DFT results

Q: What does PET-OMAD-S (machine-learned potential) give for Ag2HgPbSTe3 in Cm?
A: The bulk modulus B is 37 GPa.